Relaxed structures from a DFT study of As on N's site at the threading edge (a-type) dislocation in GaN (P63mc)

They can include metastable forms and reference structures, such as a clean host or a free molecule. Learned potentials proposed many of the starting structures, and made any amorphous part.

The defect in the dipole's cell (AsGa340N339), relaxed in r2SCAN:
680
Lattice="27.1075 0 -0.0001 1.6682 27.6389 -0.0003 0 0 10.3674" pbc="T T T"
Ga 19.481 0.2 0.001
Ga 22.833 0.239 0
Ga 16.126 0.29 0.001
Ga 26.225 0.391 0
Ga 12.729 0.491 0.001
Ga 2.533 0.557 -0.001
Ga 5.941 0.697 -0.001
Ga 9.319 0.671 0
Ga 7.635 3.454 -0.001
Ga 23.849 19.73 0
Ga 18.466 19.753 0.002
Ga 26.839 19.943 0.001
Ga 15.474 19.967 0.002
Ga 21.13 22.329 0.04
Ga 24.703 22.534 0.002
Ga 17.582 22.569 0.004
Ga 14.219 22.777 -0.001
Ga 19.442 25.139 0.006
Ga 22.841 25.115 0.005
Ga 26.264 25.29 0.002
Ga 16.024 25.352 0.002
Ga 2.55 25.483 0
Ga 12.646 25.558 0
Ga 7.613 17.146 0.094
Ga 21.164 19.182 0.128
Ga 5.782 20.311 0.095
Ga 9.442 20.32 0.096
N 18.026 8.428 1.946
N 21.158 8.382 1.946
N 24.296 8.431 1.945
N 14.93 8.562 1.946
N 27.402 8.571 1.943
N 3.316 8.79 1.934
N 11.914 8.77 1.938
N 6.134 9.184 1.885
N 9.094 9.163 1.889
N 19.626 11.175 1.938
N 22.693 11.173 1.937
N 16.587 11.306 1.939
N 25.738 11.304 1.937
N 1.623 11.533 1.936
N 13.598 11.527 1.938
N 4.557 11.814 1.921
N 10.669 11.802 1.923
N 7.617 11.925 1.917
N 21.158 13.918 1.926
N 18.145 14.032 1.931
N 24.176 14.021 1.929
N 15.178 14.287 1.938
N 27.145 14.28 1.936
N 3.018 14.519 1.932
N 12.203 14.518 1.934
N 6.064 14.631 1.928
N 9.164 14.63 1.929
N 19.676 16.715 1.914
N 22.643 16.698 1.911
N 16.756 17.04 1.936
N 25.564 17.021 1.934
N 1.449 17.246 1.938
N 13.766 17.256 1.94
N 4.509 17.381 1.928
N 10.714 17.387 1.93
N 21.166 19.482 1.92
N 18.426 19.781 1.932
N 23.892 19.757 1.928
N 15.438 19.981 1.942
N 26.876 19.955 1.938
N 2.854 20.094 1.94
N 12.362 20.114 1.942
N 7.613 22.899 1.946
N 19.482 0.176 1.967
N 22.831 0.209 1.966
N 16.129 0.262 1.968
N 26.225 0.351 1.963
N 2.532 0.52 1.964
N 12.731 0.455 1.968
N 9.32 0.646 1.971
N 5.941 0.671 1.97
N 17.842 2.922 1.962
N 21.152 2.894 1.961
N 14.503 3.036 1.964
N 24.479 2.952 1.961
N 0.746 3.084 1.962
N 11.1 3.232 1.969
N 4.167 3.269 1.967
N 7.635 3.442 1.982
N 19.528 5.628 1.956
N 22.785 5.635 1.955
N 16.266 5.699 1.958
N 26.066 5.717 1.956
N 12.965 5.846 1.963
N 2.284 5.873 1.96
N 5.702 6.143 1.972
N 9.56 6.115 1.974
N 7.613 17.371 2.009
N 5.976 20.198 2.017
N 9.248 20.206 2.018
N 21.133 22.319 2
N 17.575 22.544 1.968
N 24.711 22.507 1.966
N 28.101 22.705 1.957
N 14.204 22.754 1.96
N 4.305 22.853 1.952
N 10.913 22.885 1.954
N 19.444 25.115 1.976
N 22.84 25.09 1.975
N 16.024 25.32 1.967
N 26.266 25.254 1.965
N 2.558 25.437 1.961
N 12.639 25.519 1.965
N 5.938 25.567 1.962
N 9.286 25.601 1.963
Ga 7.613 19.263 2.53
Ga 19.49 2.026 2.592
Ga 16.152 2.111 2.593
Ga 22.824 2.056 2.592
Ga 26.192 2.187 2.593
Ga 12.766 2.3 2.595
Ga 2.491 2.359 2.594
Ga 5.926 2.53 2.598
Ga 9.338 2.506 2.598
Ga 21.157 4.735 2.591
Ga 17.88 4.764 2.591
Ga 24.443 4.791 2.59
Ga 0.658 4.918 2.591
Ga 14.582 4.877 2.591
Ga 4.053 5.106 2.595
Ga 11.207 5.073 2.596
Ga 7.644 5.307 2.634
Ga 16.432 7.537 2.593
Ga 19.577 7.467 2.592
Ga 22.742 7.473 2.591
Ga 25.897 7.553 2.591
Ga 1.898 7.694 2.592
Ga 13.334 7.672 2.593
Ga 4.909 7.903 2.591
Ga 10.321 7.882 2.593
Ga 21.159 10.213 2.591
Ga 18.069 10.261 2.592
Ga 24.253 10.264 2.591
Ga 15.023 10.402 2.591
Ga 27.306 10.41 2.589
Ga 3.19 10.628 2.586
Ga 12.035 10.613 2.588
Ga 6.111 10.971 2.585
Ga 9.115 10.957 2.587
Ga 19.623 12.995 2.588
Ga 22.694 12.993 2.587
Ga 16.591 13.139 2.588
Ga 25.733 13.134 2.587
Ga 1.602 13.376 2.584
Ga 13.618 13.373 2.586
Ga 4.57 13.623 2.59
Ga 10.654 13.614 2.591
Ga 7.614 13.725 2.587
Ga 21.156 15.721 2.582
Ga 24.19 15.836 2.582
Ga 18.129 15.851 2.583
Ga 15.191 16.133 2.587
Ga 27.131 16.123 2.585
Ga 3.015 16.348 2.584
Ga 12.204 16.349 2.586
Ga 6.043 16.445 2.6
Ga 9.182 16.445 2.601
Ga 19.713 18.522 2.569
Ga 22.607 18.499 2.567
Ga 16.862 18.885 2.59
Ga 25.454 18.862 2.587
Ga 1.353 19.08 2.59
Ga 13.859 19.093 2.593
Ga 4.433 19.201 2.598
Ga 10.789 19.207 2.6
Ga 19.223 21.496 2.578
Ga 23.058 21.462 2.577
Ga 15.816 21.786 2.582
Ga 26.48 21.754 2.58
Ga 2.693 21.918 2.584
Ga 12.518 21.942 2.586
Ga 5.972 22.042 2.598
Ga 9.256 22.051 2.599
Ga 21.138 24.186 2.591
Ga 24.596 24.337 2.588
Ga 17.684 24.378 2.589
Ga 28.011 24.531 2.589
Ga 14.285 24.588 2.59
Ga 4.273 24.683 2.591
Ga 7.617 24.738 2.586
Ga 10.946 24.719 2.592
Ga 19.46 26.977 2.592
Ga 22.828 26.951 2.592
Ga 26.226 27.092 2.592
Ga 16.06 27.164 2.593
Ga 2.526 27.269 2.593
Ga 5.93 27.411 2.591
Ga 9.293 27.449 2.592
Ga 12.66 27.364 2.593
Ga 7.608 8.446 2.716
N 21.158 4.75 4.548
N 17.883 4.778 4.549
N 24.441 4.809 4.547
N 0.652 4.941 4.549
N 16.439 7.532 4.537
N 19.579 7.467 4.539
N 22.74 7.474 4.538
N 25.889 7.551 4.535
N 1.878 7.685 4.53
N 13.352 7.66 4.533
N 4.873 7.878 4.52
N 10.354 7.855 4.523
N 7.606 8.152 4.509
N 18.064 10.249 4.532
N 21.159 10.206 4.532
N 24.257 10.253 4.531
N 15.015 10.383 4.532
N 27.314 10.392 4.53
N 3.199 10.611 4.526
N 12.025 10.593 4.528
N 6.126 10.932 4.503
N 9.099 10.915 4.505
N 19.615 12.98 4.524
N 22.7 12.978 4.524
N 16.574 13.116 4.527
N 25.749 13.113 4.525
N 13.601 13.349 4.529
N 1.619 13.354 4.527
N 4.587 13.605 4.521
N 10.636 13.594 4.523
N 7.614 13.71 4.517
N 21.155 15.696 4.51
N 18.108 15.821 4.515
N 24.21 15.808 4.513
N 15.181 16.109 4.53
N 27.142 16.101 4.527
N 3.026 16.33 4.528
N 12.194 16.329 4.53
N 6.049 16.44 4.523
N 9.175 16.439 4.524
N 22.636 18.443 4.479
N 19.679 18.464 4.482
N 25.447 18.84 4.526
N 16.867 18.862 4.53
N 1.355 19.066 4.536
N 13.857 19.077 4.539
N 4.441 19.193 4.531
N 10.781 19.198 4.532
N 7.613 19.259 4.503
N 2.694 21.927 4.548
N 12.517 21.947 4.549
N 5.977 22.047 4.541
N 9.251 22.054 4.542
N 19.491 2.046 4.556
N 16.15 2.135 4.557
N 22.826 2.08 4.554
N 26.194 2.218 4.553
N 12.763 2.329 4.56
N 2.492 2.393 4.558
N 9.334 2.53 4.568
N 5.927 2.555 4.568
N 14.587 4.894 4.551
N 4.048 5.133 4.558
N 11.21 5.098 4.56
N 7.64 5.32 4.593
N 19.219 21.52 4.566
N 23.062 21.49 4.564
N 15.819 21.794 4.554
N 26.476 21.765 4.552
N 21.137 24.196 4.573
N 17.681 24.408 4.56
N 24.598 24.37 4.558
N 14.281 24.611 4.555
N 28.013 24.56 4.552
N 4.278 24.705 4.553
N 10.941 24.735 4.554
N 7.618 24.759 4.552
N 19.458 26.998 4.562
N 22.828 26.973 4.562
N 26.23 27.125 4.556
N 16.055 27.194 4.559
N 2.53 27.303 4.555
N 5.933 27.441 4.557
N 12.654 27.39 4.56
N 9.292 27.474 4.559
Ga 7.613 17.388 5.096
Ga 5.996 20.188 5.094
Ga 9.228 20.195 5.095
Ga 19.481 0.199 5.185
Ga 22.835 0.237 5.184
Ga 16.124 0.289 5.185
Ga 26.229 0.385 5.184
Ga 12.725 0.486 5.185
Ga 2.535 0.555 5.184
Ga 5.941 0.695 5.183
Ga 9.318 0.669 5.184
Ga 17.841 2.941 5.182
Ga 21.153 2.914 5.182
Ga 24.481 2.977 5.181
Ga 0.746 3.115 5.181
Ga 14.502 3.061 5.182
Ga 4.167 3.304 5.181
Ga 11.098 3.264 5.182
Ga 7.634 3.454 5.183
Ga 19.53 5.637 5.18
Ga 22.785 5.645 5.179
Ga 16.271 5.707 5.178
Ga 26.062 5.729 5.177
Ga 2.278 5.886 5.172
Ga 12.971 5.855 5.174
Ga 9.558 6.14 5.17
Ga 5.704 6.174 5.169
Ga 18.026 8.42 5.182
Ga 21.158 8.378 5.181
Ga 24.296 8.425 5.18
Ga 14.934 8.547 5.182
Ga 27.398 8.558 5.18
Ga 11.922 8.748 5.18
Ga 3.307 8.77 5.178
Ga 6.163 9.131 5.157
Ga 9.062 9.109 5.159
Ga 19.621 11.161 5.182
Ga 22.697 11.16 5.181
Ga 16.576 11.287 5.182
Ga 25.748 11.286 5.18
Ga 1.633 11.511 5.177
Ga 13.588 11.504 5.179
Ga 4.576 11.79 5.173
Ga 10.649 11.776 5.174
Ga 7.616 11.906 5.172
Ga 21.158 13.897 5.18
Ga 18.129 14.007 5.181
Ga 24.191 13.997 5.18
Ga 15.161 14.263 5.178
Ga 27.162 14.258 5.177
Ga 3.033 14.499 5.178
Ga 12.187 14.496 5.179
Ga 6.073 14.626 5.182
Ga 9.154 14.624 5.183
Ga 19.66 16.67 5.179
Ga 22.658 16.655 5.178
Ga 16.746 17.018 5.18
Ga 25.572 17.001 5.178
Ga 1.457 17.226 5.18
Ga 13.757 17.235 5.182
Ga 4.509 17.368 5.192
Ga 10.713 17.372 5.194
Ga 23.856 19.73 5.184
Ga 18.458 19.752 5.186
Ga 26.86 19.943 5.183
Ga 15.452 19.966 5.185
Ga 2.855 20.09 5.186
Ga 12.36 20.107 5.188
Ga 21.129 22.329 5.225
Ga 24.708 22.532 5.186
Ga 17.576 22.567 5.188
Ga 28.099 22.725 5.181
Ga 14.204 22.769 5.182
Ga 4.311 22.866 5.185
Ga 7.614 22.92 5.192
Ga 10.908 22.893 5.186
Ga 19.44 25.138 5.189
Ga 22.842 25.113 5.189
Ga 16.019 25.348 5.186
Ga 26.269 25.286 5.185
Ga 2.563 25.466 5.184
Ga 12.634 25.541 5.184
Ga 5.941 25.594 5.182
Ga 9.284 25.623 5.183
Ga 21.164 19.184 5.31
N 7.613 17.377 7.021
N 5.978 20.197 7.024
N 9.245 20.204 7.025
N 22.832 0.209 7.149
N 26.226 0.35 7.146
N 2.533 0.519 7.148
N 17.842 2.922 7.146
N 21.152 2.894 7.144
N 14.503 3.036 7.147
N 24.479 2.952 7.144
N 0.747 3.084 7.145
N 19.528 5.628 7.139
N 22.786 5.634 7.139
N 16.266 5.699 7.142
N 26.066 5.717 7.14
N 12.964 5.846 7.146
N 2.285 5.873 7.144
N 18.026 8.428 7.13
N 21.158 8.382 7.13
N 24.296 8.431 7.129
N 14.93 8.562 7.129
N 27.402 8.572 7.127
N 3.316 8.791 7.118
N 11.914 8.771 7.121
N 6.134 9.185 7.069
N 9.095 9.165 7.072
N 19.626 11.175 7.121
N 22.693 11.173 7.121
N 16.587 11.307 7.123
N 25.738 11.304 7.121
N 1.623 11.534 7.12
N 13.598 11.528 7.122
N 4.558 11.817 7.102
N 10.668 11.805 7.105
N 7.617 11.928 7.1
N 21.158 13.918 7.109
N 18.145 14.032 7.114
N 24.176 14.021 7.112
N 15.178 14.287 7.121
N 27.146 14.281 7.119
N 3.018 14.523 7.116
N 12.203 14.521 7.118
N 6.068 14.642 7.115
N 9.16 14.641 7.116
N 19.675 16.715 7.098
N 22.644 16.698 7.095
N 16.754 17.04 7.12
N 25.565 17.021 7.118
N 1.454 17.244 7.121
N 13.761 17.255 7.123
N 4.515 17.388 7.135
N 10.707 17.393 7.136
N 21.166 19.483 7.102
N 18.425 19.781 7.115
N 23.893 19.757 7.112
N 15.434 19.98 7.123
N 26.88 19.954 7.12
N 2.863 20.094 7.127
N 12.352 20.114 7.13
N 24.712 22.507 7.149
N 28.102 22.705 7.139
N 4.31 22.846 7.139
N 14.203 22.754 7.142
N 10.907 22.877 7.14
N 26.267 25.253 7.148
N 2.56 25.434 7.143
N 12.637 25.517 7.147
N 5.941 25.565 7.145
N 9.283 25.598 7.147
N 19.482 0.176 7.151
N 16.129 0.262 7.151
N 12.73 0.454 7.151
N 9.319 0.645 7.155
N 5.941 0.67 7.153
N 11.099 3.232 7.152
N 4.167 3.269 7.151
N 7.635 3.442 7.165
N 5.702 6.144 7.155
N 9.56 6.115 7.157
N 21.133 22.319 7.184
N 17.575 22.543 7.151
N 7.613 22.89 7.151
N 19.444 25.115 7.159
N 22.84 25.09 7.158
N 16.023 25.319 7.151
Ga 7.613 19.265 7.429
Ga 22.607 18.5 7.75
Ga 19.49 2.026 7.776
Ga 16.152 2.111 7.776
Ga 22.824 2.056 7.775
Ga 26.192 2.187 7.776
Ga 12.766 2.299 7.778
Ga 2.492 2.358 7.778
Ga 5.926 2.53 7.781
Ga 9.337 2.506 7.782
Ga 21.157 4.735 7.774
Ga 17.88 4.764 7.775
Ga 24.443 4.791 7.774
Ga 0.659 4.918 7.774
Ga 14.582 4.876 7.775
Ga 4.054 5.106 7.778
Ga 11.206 5.073 7.78
Ga 7.644 5.308 7.818
Ga 16.432 7.537 7.776
Ga 19.577 7.467 7.775
Ga 22.742 7.473 7.775
Ga 25.897 7.553 7.775
Ga 1.898 7.695 7.775
Ga 13.334 7.673 7.777
Ga 4.909 7.904 7.774
Ga 10.321 7.882 7.777
Ga 21.159 10.214 7.774
Ga 18.069 10.262 7.775
Ga 24.253 10.264 7.774
Ga 15.022 10.403 7.775
Ga 27.307 10.41 7.773
Ga 3.192 10.63 7.768
Ga 12.034 10.614 7.77
Ga 6.111 10.973 7.768
Ga 9.115 10.958 7.769
Ga 19.623 12.996 7.772
Ga 22.694 12.994 7.771
Ga 16.59 13.139 7.772
Ga 25.733 13.135 7.771
Ga 1.604 13.378 7.769
Ga 13.617 13.374 7.77
Ga 4.573 13.628 7.767
Ga 10.651 13.619 7.768
Ga 7.614 13.727 7.77
Ga 21.156 15.721 7.765
Ga 24.191 15.836 7.766
Ga 18.128 15.851 7.767
Ga 15.189 16.133 7.77
Ga 27.134 16.124 7.768
Ga 3.02 16.351 7.775
Ga 12.199 16.352 7.777
Ga 6.082 16.469 7.761
Ga 9.143 16.469 7.762
Ga 19.713 18.522 7.752
Ga 16.86 18.886 7.772
Ga 25.456 18.863 7.77
Ga 1.359 19.079 7.769
Ga 13.853 19.092 7.771
Ga 4.47 19.228 7.762
Ga 10.751 19.235 7.764
Ga 19.224 21.496 7.76
Ga 23.058 21.461 7.759
Ga 15.815 21.785 7.764
Ga 26.48 21.753 7.761
Ga 2.692 21.919 7.765
Ga 12.518 21.942 7.767
Ga 5.97 21.997 7.76
Ga 9.257 22.006 7.76
Ga 21.138 24.187 7.774
Ga 24.596 24.337 7.771
Ga 17.684 24.378 7.772
Ga 28.011 24.531 7.771
Ga 14.284 24.588 7.772
Ga 4.276 24.679 7.769
Ga 7.617 24.732 7.776
Ga 10.943 24.715 7.77
Ga 19.46 26.977 7.775
Ga 22.828 26.951 7.775
Ga 26.226 27.092 7.775
Ga 16.06 27.164 7.776
Ga 2.526 27.268 7.775
Ga 5.931 27.41 7.775
Ga 9.292 27.447 7.776
Ga 12.66 27.362 7.776
Ga 7.608 8.447 7.898
N 19.491 2.047 9.739
N 16.151 2.136 9.74
N 22.825 2.082 9.738
N 26.191 2.222 9.736
N 12.765 2.333 9.743
N 2.492 2.394 9.741
N 17.883 4.778 9.733
N 21.157 4.751 9.732
N 24.44 4.811 9.731
N 0.651 4.941 9.732
N 14.588 4.894 9.735
N 4.047 5.132 9.742
N 11.211 5.097 9.744
N 16.44 7.532 9.721
N 19.58 7.467 9.722
N 22.739 7.475 9.721
N 25.888 7.551 9.719
N 1.876 7.682 9.713
N 13.354 7.657 9.716
N 4.871 7.875 9.703
N 10.356 7.852 9.706
N 7.606 8.147 9.691
N 18.065 10.249 9.716
N 21.159 10.206 9.716
N 24.256 10.253 9.715
N 15.017 10.382 9.715
N 27.312 10.391 9.713
N 3.193 10.602 9.708
N 12.032 10.584 9.71
N 6.123 10.924 9.686
N 9.102 10.907 9.688
N 19.616 12.979 9.708
N 22.699 12.978 9.707
N 16.576 13.115 9.71
N 25.747 13.112 9.708
N 13.606 13.348 9.713
N 1.614 13.353 9.711
N 4.566 13.576 9.698
N 10.658 13.566 9.7
N 7.614 13.688 9.701
N 21.155 15.695 9.693
N 18.11 15.82 9.699
N 24.208 15.807 9.696
N 15.184 16.107 9.714
N 27.138 16.1 9.711
N 3.023 16.331 9.714
N 12.197 16.33 9.716
N 6.036 16.373 9.706
N 9.19 16.371 9.707
N 22.633 18.442 9.662
N 19.683 18.462 9.665
N 25.434 18.839 9.708
N 16.881 18.86 9.712
N 1.318 19.06 9.714
N 13.894 19.071 9.716
N 4.374 19.219 9.716
N 10.848 19.224 9.718
As 7.615 19.264 9.688
N 19.223 21.52 9.749
N 23.058 21.491 9.747
N 15.828 21.796 9.737
N 26.467 21.767 9.735
N 2.672 21.94 9.731
N 12.539 21.959 9.733
N 5.92 22.096 9.726
N 9.309 22.104 9.726
N 17.684 24.41 9.744
N 24.595 24.372 9.742
N 14.288 24.618 9.739
N 28.006 24.568 9.736
N 4.261 24.74 9.731
N 7.618 24.762 9.737
N 10.958 24.769 9.732
N 19.459 27 9.746
N 22.828 26.974 9.745
N 26.227 27.128 9.739
N 16.057 27.197 9.742
N 2.523 27.315 9.737
N 5.933 27.444 9.741
N 12.661 27.402 9.742
N 9.292 27.477 9.742
N 9.334 2.532 9.752
N 5.927 2.556 9.751
N 7.64 5.319 9.777
N 21.138 24.197 9.757
Ga 6.163 9.124 10.341
Ga 9.062 9.102 10.343
Ga 17.842 2.942 10.366
Ga 21.153 2.915 10.366
Ga 24.479 2.979 10.365
Ga 0.745 3.116 10.364
Ga 14.504 3.062 10.365
Ga 4.167 3.304 10.364
Ga 11.098 3.264 10.365
Ga 19.53 5.637 10.364
Ga 22.785 5.646 10.363
Ga 16.271 5.707 10.362
Ga 26.062 5.729 10.36
Ga 2.277 5.884 10.355
Ga 12.972 5.854 10.357
Ga 9.559 6.137 10.354
Ga 5.704 6.171 10.352
Ga 18.027 8.42 10.365
Ga 21.158 8.378 10.365
Ga 24.295 8.425 10.364
Ga 14.935 8.546 10.365
Ga 27.397 8.558 10.363
Ga 11.924 8.743 10.364
Ga 3.305 8.765 10.362
Ga 19.622 11.161 10.366
Ga 22.697 11.159 10.365
Ga 16.577 11.287 10.365
Ga 25.747 11.286 10.364
Ga 1.631 11.51 10.36
Ga 13.59 11.503 10.361
Ga 4.569 11.773 10.358
Ga 10.656 11.759 10.359
Ga 7.616 11.888 10.357
Ga 21.158 13.896 10.364
Ga 18.13 14.007 10.364
Ga 24.19 13.997 10.364
Ga 15.165 14.262 10.362
Ga 27.159 14.258 10.36
Ga 3.029 14.497 10.36
Ga 12.191 14.494 10.361
Ga 6.05 14.57 10.359
Ga 9.178 14.569 10.36
Ga 19.661 16.669 10.362
Ga 22.657 16.654 10.361
Ga 16.749 17.018 10.362
Ga 25.57 17.001 10.361
Ga 1.453 17.225 10.364
Ga 13.762 17.234 10.366
Ga 4.517 17.375 10.354
Ga 10.705 17.38 10.355
Ga 2.793 20.096 10.363
Ga 12.423 20.113 10.365
Ga 28.085 22.734 10.365
Ga 4.271 22.915 10.362
Ga 7.614 22.913 10.356
Ga 10.947 22.942 10.363
Ga 5.94 25.598 10.365
Ga 9.286 25.627 10.366
